Computed values

With rev-vdW-DF2, we obtain for rutile iridium oxide a nearest-neighbour Ir-Ir distance of 3.179 Å, a closest Ir-O contact of 1.965 Å and a nearest-neighbour O-O distance of 2.436 Å.